When NaAlAsI(110) surface in Fmmm, No. 69 (t_film = 14.7 Å) is calculated with GGA-PBE, the nearest-neighbor distance averaged over all atoms is 2.687 Å, the distance between the top and bottom atomic planes of the slab is 13.91 Å and the shortest interatomic distance d_min is 2.358 Å. We ran LDA on an isolated sheet of NiPS3 (nickel thiophosphate) in C2/m, No. 12 (1 ML) (remark: not the ground state) and found that its density of states within about 0.2 eV of the Fermi energy is 0.638 states/eV per atom and its largest local spin magnetic moment μ_spin is 0.001 μB.